| Crystal | Symmetry | Case | Method | Remark | Highest optical phonon frequency at Γ [cm-1] |
|---|---|---|---|---|---|
| orthorhombic Pu | Fddd, No. 70 | +3.6% biaxial strain in the (010) plane, other dimensions held | DFT (PBEsol) | without LO-TO splitting | 146 |
| tetragonal Ta2WMo5 | I4/mmm, No. 139 | - | DFT (PBEsol) | without LO-TO splitting | 259 |